Simulation summary

Compound, Symmetry, System, Method, Remark, Surface energy [J/m²], measured
Mg3SSe2 (11-20), P3m1, film thickness 4.1 Å, GGA-PBEsol, -, 0.44, -
ordered Cd0.5Zn0.5Se (11-20), R3m, film thickness 6.2 Å, GGA-PBE, doubtful: it includes the strain energy of another functional's geometry, 0.28, -
corundum-type In2O3, R-3c, "(0001) surface, 9.7 Å film", GGA-PBE, doubtful: it includes the strain energy of another functional's geometry, 1.12, -
ordered Al0.5Ga0.5N (100), P-4m2, film thickness 7.9 Å, r2SCAN+D3(BJ), -, 2.53, -
Zn5S2Se2Te, I-4m2, "(100) surface, 6.1 Å film", AM05, -, 0.45, -
Ru2PtNi (010), C2/m, film thickness 8.1 Å, PW91, doubtful: it includes the strain energy of another functional's geometry, 2.36, -
pyrite-type NiS2, Pa-3, "(001) surface, 8.3 Å film", MACE-MPA-0 (machine-learned potential), -, 0.21, -
rock-salt hafnium carbide (001), Fm-3m, film thickness 7.0 Å, MACE-MPA-0 (machine-learned potential), -, 1.99, "HfC (phase not stated): mean surface energy = 2.13 J/m² (1723 K, multiphase equilibrium)"
TaGeC2 (10-10), P6_3mc, film thickness 5.6 Å, LDA, -, 1.87, -
Sr2TiSnO6 (100), I4/m, film thickness 5.7 Å, GGA-PBE, -, 0.79, -
Na2LiF3 (10-10), P-3m1, film thickness 8.2 Å, PET-MAD-S 1.6+D3(BJ) (machine-learned potential), -, 1.08, -
RuAl2 (100), I4/mmm, film thickness 6.2 Å, RPBE, doubtful: it includes the strain energy of another functional's geometry, 2.43, -